DFT results

When orthorhombic Nb3V3SnGe (No. 25) is calculated with PW91 (remark: doubtful: it includes the strain energy of another functional's geometry), the ΔH_f is -0.14 eV/atom.